DFT results

(001)-oriented silicon (2×1 surface, bare apart from the active site), band of the Si-Si stretch of Si bonded to two Si (mixed with the motion of the slab's own bonds; one mode per cell) at the reacting site after the step SiH2* → Si* + H2(g) (bridging the two atoms of one dimer (Si and Si)), cell area 2.4 nm² by DFT (PBEsol) (remark: the product may have lower forms) => average length of the bonds undergoing the stretching vibration 2.324 angstrom
a-InGaZnO (In:Ga:Zn = 1:2:1), Zn atom (bonded to 4 O; 3.83 Å from the defect) at an O vacancy holding one H (charge -1; as H on metal; the missing O was bonded to 3 Ga; nearest metals In at 1.6 Å, Zn at 1.7 Å, In at 2.6 Å, Ga at 2.7 Å and Zn at 3.9 Å) by r2SCAN meta-GGA (remark: not checked against measurements; a learned potential made the glass; metals trap two of the electrons, and in HSE06 such forms are almost never as stable as charge +1; without the cell's charged background, about 0.2 eV higher per unit of positive charge; with the core hole its sign may differ) => Zn 1s binding energy shift without final-state effects, relative to the Zn average in the defect-free film 0.44 eV, initial-state Zn 1s core-level binding energy shift relative to the same atom in the defect-free structure 0.28 eV
a-InGaZnO (In:Ga:Zn = 3:1:1), O atom (neighbours Ga at 1.87 Å (which has 4 O), Zn at 1.99 Å (4 O), In at 2.14 Å (6 O), In at 2.54 Å (6 O)), melt-quench model no. 3, without defects, 1 eV smearing, energy calibration from the experimental ZnO peak position by r2SCAN with half a core hole (remark: not checked against measurements; a learned potential made the glass) => absolute height of the 1st of 4 peaks in the oxygen K-edge absorption spectrum 1.05 Mb, O K-edge absorption cross section at the 2nd of 4 peaks 0.95 Mb, O K-edge absorption cross section at the 3rd of 4 peaks 1.06 Mb, O K-edge absorption cross section at the 4th of 4 peaks 0.62 Mb
clean (110) surface of molybdenum, reaction Ru(EtCp)2 → C14H17Ru* + H* (by C-H scission; Ru(EtCp)2 = bis(ethylcyclopentadienyl)ruthenium) at a full inhibitor layer of butylphosphonic acid (bound by BuPO3H2 → PC4H10O3* + ½ H2; 5.9 per nm²), cell footprint 1.54 nm², gas pressure set to 10 Pa by transition-state theory on optB88-vdW//r2SCAN+rVV10 (remark: not checked against measurements; a surface atom is drawn up, over an unknown barrier; an inhibitor lifts off the surface, over an unknown barrier; from a constrained structure, not a true saddle; includes a rearrangement of the surface; its electronic state is in doubt; the final products' energy is unknown; the inhibitors move aside, over an unknown barrier; with estimated vibrations) => common logarithm of the net per-site reaction rate in s⁻¹ at 150 °C, competition from other reactions ignored -98.6, common logarithm of the net per-site reaction rate in s⁻¹ at 250 °C, competition from other reactions ignored -80.1, common logarithm of the net per-site reaction rate in s⁻¹ at 350 °C, competition from other reactions ignored -67.4
organosilicate glass (SiCOH) with two methyl groups to three Si (modelled as Si27C18O45H54), reaction Si-CH3 + HCl → Si-Cl + CH4 of one molecule with one Si-CH3 bond, at one 1.84 Å bond picked as typical, with the attacked Si bonded to 3 O and 1 C, and the leaving C to 3 H and 1 Si at angles of 111°, 111° and 111° to the bond by r2SCAN+rVV10 (remark: this method missed its lab check on reaction energies; the glass is a bond-switching model) => net reaction energy (zero at infinitely separated molecule and glass, byproduct evolved as free gas, exothermic negative) -1.07 eV
α-cristobalite SiO₂(101) surface with 4.9 single silanol groups per nm², band of the torsion of OH bonded to Hf (one mode per cell) at the reacting site before the step Hf-O-H* + SiCl4 → Hf-O-SiCl3* + HCl (earlier: HfCl4 binds at O-H and loses Cl as HCl, then H2O replaces the grafted group's Cl with OH, releasing HCl (three times)), cell area 1.6 nm² by DFT (PBEsol) (remark: not checked against measurements; less sure, as it couples to atoms that were held; rough, from few k-points) => IR intensity per cell summed over both in-plane directions 9.2 km/mol
2H-AlN, interstitial Ta, charge state +5, free-carrier scattering neglected, defect concentration 1 × 10²⁰ cm⁻³ by r2SCAN + T-matrix and Boltzmann transport (remark: this method missed its lab check on dopants that give free carriers; the defect's scattering is probably a little low) => avg. phonon-defect scattering rate (ΔIFC only, f = 2 THz) 0.86 ns⁻¹, avg. phonon-defect scattering rate (ΔIFC only, f = 3 THz) 7.2 ns⁻¹, avg. phonon-defect scattering rate (ΔIFC only, f = 4 THz) 63 ns⁻¹, avg. phonon-defect scattering rate (ΔIFC only, f = 6 THz) 160 ns⁻¹, avg. phonon-defect scattering rate (ΔIFC only, f = 8 THz) 270 ns⁻¹, avg. phonon-defect scattering rate (ΔIFC only, f = 12 THz) 410 ns⁻¹
a-Si₃N₄ surface bearing 4.3 NH₂ groups and 4.3 NH groups per nm², reaction C7H5O2* + H* → PhCOOH at a full inhibitor layer of benzoic acid (bound by PhCOOH + NH2* → C7H5O2* + NH3; 4.3 per nm²), 1.16 nm² supercell by r2SCAN+rVV10 (remark: one patch of a glass that a learned potential made; the saddle may be that of another motion; the slab has a lower form) => Bader charge of the reacting Si atom at the transition state 3.15 e, Bader charge of the reacting N atom at the transition state -2.25 e, Bader charge of the reacting H atom at the transition state 0.61 e
amorphous In-Ga oxide (In:Ga = 3:1), O atom (bonded to 4 In; 3.19 Å from the defect) at an O vacancy holding one H (charge +1; as H on metal; the missing O was bonded to 3 In; nearest metals In at 2.0 Å, In at 2.1 Å, In at 2.2 Å, In at 3.7 Å and In at 3.7 Å) by r2SCAN meta-GGA (remark: not checked against measurements; a learned potential made the glass; without the cell's charged background, about 0.2 eV higher per unit of positive charge; with the core hole its sign may differ) => O 1s binding energy shift without final-state effects, relative to the O average in the defect-free film 0.24 eV, initial-state O 1s core-level binding energy shift relative to the same atom in the defect-free structure 0.11 eV
Ge–Ge oxidation in GeF₃–GeH₃ (Ge cluster model) by CH3CO3H(aq), 1 M etchant, +3 explicit H2O, multi-step oxidation by ωB97M-V/SMD//B3LYP-D4 (remark: this method missed its lab check; no saddle was found, so a constrained structure stands in for it) => ΔG(isolated reactants → TS3) at 25 °C with the Ge-O bond forming in TS3 11.9 kJ/mol
Al₃Pd₂Ca [P6/mmm], cell and coordinates from the r²SCAN meta-GGA by LAK + Boltzmann transport with a constant mean free path (remark: the same calculation in r2SCAN missed its lab check; a component's sign depends on the scattering that is assumed) => ordinary low-field Hall coefficient R_H for B ∥ a at 295 K (negative for electrons) 1.72 ×10⁻¹⁰ m³/C, ordinary Hall resistivity per unit field ρ_H/B at 295 K for weak B along c (negative for electron-like conduction) -4.50 ×10⁻¹⁰ m³/C, orientationally averaged weak-field ordinary Hall coefficient at 295 K -0.352 ×10⁻¹⁰ m³/C
electron-attachment-induced fragmentation of vapor-phase RuO₂ into RuO⁻ and neutral O by r2SCAN-D4//ωB97X-D3(BJ) (remark: not checked against measurements) => reaction threshold energy from thermochemistry at 0 K 3.90 eV
O* on Rh(111) with 6.0 pre-adsorbed CH₃C* per nm², surface cell area 1.01 nm² by RPBE//rev-vdW-DF2 (remark: the same calculation in rev-vdW-DF2 missed its lab check on clean surfaces) => formation energy relative to H₂O(g) and H₂(g) 0.97 eV, ΔE_ads relative to the clean surface (positive = weaker adsorption) 0.36 eV
Si dangling bond (backed by two Ge and one Si) with Al in place of the Si near the interface of HfO2/SiO2 on Si0.75Ge0.25(001) strained to Si, 0.6 Å into the Si₀.₇₅Ge₀.₂₅ from interface 4, lower (001) face of Si₀.₇₅Ge₀.₂₅ against SiO₂ by HSE06 hybrid DFT (remark: one site in one model; shallow levels aren't counted; the defect moves or rebonds away from this site) => stable defect charge at E_F − E_V = 0, with E_V that of Si₀.₇₅Ge₀.₂₅ 0.00 e, equilibrium charge state with E_F at the conduction band edge of Si₀.₇₅Ge₀.₂₅ -2 e
pair of neutral Ga and Kr atoms in vacuum, energy: CM frame, scattering: classical, potential: repulsive part, state: lowest found by scalar-relativistic Hartree-Fock (remark: not checked against measurements) => diffusion cross-section Q⁽¹⁾ at E = 100 eV 4.22 Å², diffusion cross-section Q⁽¹⁾ at E = 300 eV 2.51 Å², diffusion cross-section Q⁽¹⁾ at E = 1000 eV 1.39 Å², diffusion cross-section Q⁽¹⁾ at E = 3000 eV 0.723 Å²
substitutional Ru at the Co site 0.9 Å below the Co/Si-terminated CoSi(100) surface by rev-vdW-DF2 (remark: this method missed its lab check on pure metals) => E_seg (vs. equivalent site 4.3 Å deep, negative when this site is preferred) -0.36 eV
one Ta atom on free-standing pristine monolayer 1H-NbS2 by r2SCAN+rVV10 on rev-vdW-DF2 geometries (remark: not checked against measurements; noisy, as this method makes the sheet falsely magnetic) => E_b for penetration through the sheet, from the landing site 2.29 eV
a-InGaZnO (In:Ga:Zn = 2:1:2), Ga atom (bonded to 4 O; 2.83 Å from the defect) at an O vacancy (charge +2; the missing O was bonded to 2 Ga and 1 Zn; nearest metals Zn at 2.1 Å, Ga at 2.3 Å, Ga at 2.8 Å, Zn at 3.1 Å and In at 3.1 Å) by LAK on r2SCAN geometries (remark: such values missed their lab check; a learned potential made the glass) => gallium-71 quadrupolar coupling C_Q 28.3 MHz
Cu(110) / Rh(110) heterojunction, both fcc, stacking from bottom to top, 9:8 coincidence cell, strain ≤ 0.1%, close-packed rows rotated by 19° from one crystal to the next by PBEsol + Landauer transport (remark: the same calculation in r2SCAN missed its lab check; an idealized interface) => area-normalized resistance 0.662 fΩ m², mean reflection coefficient for electrons arriving from the bottom Cu layer 34.8 %, mean probability of electron backscattering into the upper Rh for incidence from that side 66.8 %, Landauer conductance per unit area 0.7673 ×10¹⁵ S/m²
CoSi₂ growth on the Si-terminated CoSi₂(111) surface by thermal ALD with sequential pulses of the TMEDA adduct of CoCl₂ and then Si₃H₈, doses: 10 Pa for 2 s then 100 Pa for 10 s, with 5 s purges, tmeda: tetramethylethylenediamine by a mean-field microkinetic model on rev-vdW-DF2 (worse than guessing on published processes) (remark: this model missed its lab check; growth from the precursor alone may be false; the precursor already loosens a ligand as it lands; the model has no sink for the precursor's carbon, so any that stays limits growth; some by-products' volatility is assumed; saturation is unsure, as dense layers rebuild the surface; no growth of CoSi2; that may be false, as this functional puts deposition too far uphill) => net Co loading per cycle at T = 100 °C 0.069 atoms/nm², net Si loading per cycle at T = 100 °C 0.069 atoms/nm²
a (100) superlattice of rutile TiO2 and GeO2, 1 and 1 cation planes in turn, stress-free, space group Cmmm by DD-PBE0 on r2SCAN+rVV10 geometries (remark: not checked against measurements) => calculated band gap 2.87 eV
reaction AsH₂Cl(g) → AsHCl(g) + H(g) by r2SCAN-D4//ωB97X-D3(BJ) (remark: not checked against measurements) => 0 K bond dissociation energy 2.85 eV
pair of neutral B and Ir atoms in vacuum, Ir → B (at rest), vs. E_lab, classical scattering on the repulsive part of V(r), lowest state found by scalar-relativistic r2SCAN (remark: not checked against measurements) => nuclear stopping cross section per target atom at a projectile energy of 1878 eV 471 eV Å², nuclear stopping cross section per target atom at a projectile energy of 5634 eV 850 eV Å², nuclear stopping cross section per target atom at a projectile energy of 18781 eV 1380 eV Å², nuclear stopping cross section per target atom at a projectile energy of 56344 eV 1900 eV Å²
pair of neutral Na and Ca atoms in vacuum, lowest electronic state found, unrestricted calculation by scalar-relativistic PBE0 (remark: unlike r2SCAN's) => number of spin-up minus spin-down electrons with the atoms 0.45 Å apart 3
a-InGaZnO (In:Ga:Zn = 4:2:3), In atom (bonded to 4 O and 2 H; to 5 O without the defect; 1.86 Å from the defect) at an O vacancy holding two H (charge 0; as two H on metals; the missing O was bonded to 3 In; nearest metals In at 2.0 Å, In at 2.2 Å, In at 2.3 Å, Ga at 3.0 Å and Zn at 3.1 Å) by r2SCAN meta-GGA (remark: not checked against measurements; a learned potential made the glass; with the core hole its sign may differ) => In 1s binding energy shift without final-state effects, relative to the In average in the defect-free film -0.02 eV, initial-state In 1s core-level binding energy shift relative to the same atom in the defect-free structure 0.30 eV
gaseous AsMe2(NCO)⁻, doublet, in loosely held pieces, anion of: (isocyanato)dimethylarsine by ωB97X-D3(BJ) => ZPVE 2.319 eV
H interstitial at the SiO₂/Si₀.₅Ge₀.₅(001) interface (Si₀.₅Ge₀.₅ strained to Si), 1.8 Å from interface 1 in a-SiO₂, bonded to 1 Si for q = +1 and to 1 Si for q = -1 by HSE06 hybrid DFT (remark: one site in one model; this method missed its lab check) => Fermi level position above the Si₀.₅Ge₀.₅ VBM where the stable charge state changes between 0 and -1 0.34 eV, E_C − E_t (0/-1, Si₀.₅Ge₀.₅) 0.39 eV, thermodynamic charge-state transition energy (0/-1) measured from the valence band top of amorphous SiO₂ 4.44 eV, separation between the amorphous SiO₂ conduction-band edge and the 0/-1 trap level, E_C − E_t 3.03 eV
amorphous TiO₂ film surface with an areal OH density of 4.1/nm², reaction [C2H5O]* + Hf(NMe2)4 → NMe2* + [C2H5O]Hf(NMe2)3 (Hf(NMe2)4 = tetrakis(dimethylamido)hafnium) at a full inhibitor layer of ethanol (bound by EtOH + OH* → C2H5O* + H2O; 4.1 per nm²), less one molecule per cell,, 1.46 nm² supercell by HSE06-D3(BJ)//r2SCAN+rVV10 (remark: not checked against measurements; one patch of a glass that a learned potential made) => reaction energy from the separated reactants to the separated products 0.03 eV
substrate-free HfO₂ film 6 cation layers thick, cut parallel to the (001) plane of the monoclinic P21/c crystal, 2×1 cell, bare, doped with 2 La for Hf and 1 O vacancy per 53 Å² cell, dopants in the second cation layer by r2SCAN on r2SCAN+rVV10 geometries (remark: the same calculation in r2SCAN+rVV10 missed its lab check; the doped film is only metastable with the dopants in the middle) => ΔE_seg referenced to the film's central layers (negative if exothermic) -0.428 eV per La
an isolated pair of neutral Ge and Y atoms, lowest electronic state found, positive if the Y end is positive by scalar-relativistic r2SCAN => dipole at 2.2 Å internuclear separation 5.15 D
theta-Al2O3 [C2/m], N on O's site, charge 0, spin 1/2, on the O site with 3 Al at a mean 1.79 Å, about Cs symmetry, nucleus: Al with 5 O at 1.88 to 2.02 Å and 1 N at 1.91 Å, 1.91 Å from the atom with the most spin by HSE06 hybrid DFT (remark: the isotropic part lacks core polarization) => isotropic component of the aluminum-27 hyperfine interaction -29.2 MHz, ²⁷Al dipolar hyperfine coupling b (A_∥ = a_iso + 2b) 0.79 MHz
formation of [Ta(HPO₄)(OH)₄(H₂O)]⁻ and H₂O from [TaO(OH)₄(H₂O)]⁻ and H₃PO₄ in aqueous media, ligand, in any protonation state: phosphate by ωB97M-V/SMD//B3LYP-D4 with 12 explicit outer waters (remark: not checked against measurements, and ωB97M-V/SMD's mean absolute error on binding constants is 1.8 log units) => log K value for the reaction at 25 °C 6.2, standard Gibbs free energy of reaction at 25 °C -35.3 kJ/mol